Calculated properties

Within DFT-PBEsol, Hf<sub>2</sub>IrCo<sub>2</sub> in No. 127 is found to have a compression modulus of 203 GPa.
Within DFT-r2SCAN, AgSbTe2 in Fd-3m is found to have a formation energy of -0.1 eV atom⁻¹. Experimentally, AgSbTe2 (Fm-3m) has a formation enthalpy of -44.5 kJ/mol (298 K, EMF).
V<sub>4</sub>MoIr<sub>5</sub> in No. 123 was studied in DFT-PBEsol, where its C33 equals 449.4 GPa, its C44 equals 175.0 GPa, its ν<sub>VRH</sub> equals 0.301, its longitudinal wave velocity of the polycrystalline aggregate equals 5.701 km/s, its isotropic aggregate V<sub>S</sub> equals 3.044 km/s and its θ<sub>D</sub> from the mean sound velocity equals 423.5 K.
Within MS-PBEl, Si<sub>3</sub>C(001) in No. 63 (8.3 Å thin film) is found to have a WF of 4.6 eV.
Ir<sub>3</sub>Ni<sub>7</sub> in No. 12 was studied in DFT-PBEsol, where its cell volume per atom equals 12 A^3/atom.
Y<sub>6</sub>PbGeC<sub>2</sub> in No. 225 was studied in DFT-PBEsol, where its isotropic aggregate V<sub>S</sub> equals 3.230 km/s and its θ<sub>D</sub> from the mean sound velocity equals 377.4 K.
A neutral N interstitial in Ti5Ir3 in P63/mcm (32-atom cell) was studied in vdW-DF3-opt1, where its DOS near E<sub>F</sub> (about ±0.4 eV) equals 1.050 states/eV per atom.
Within rev-vdW-DF2, InAl<sub>3</sub>Ga<sub>2</sub>Te<sub>3</sub>Se<sub>3</sub> in No. 8 is found to have an enthalpy of mixing ΔH<sub>mix</sub> from the Cm end members InGa<sub>5</sub>Te<sub>3</sub>Se<sub>3</sub> and InAl<sub>5</sub>Te<sub>3</sub>Se<sub>3</sub> of -4.848 meV atom⁻¹.